intergranular diffusion of Al along the Σ5 (001) twist grain boundary of fcc Ir; RPBE (remark: the same calculation in r2SCAN missed its lab check); energy penalty for substitutional occupancy by Al relative to its most stable state there: 0.00 eV; excess energy of the Al_Ir–V_Ir defect complex over the most favorable Al state there: 1.12 eV; energy of interstitial or interstitialcy Al above the most favourable Al configuration there: 1.73 eV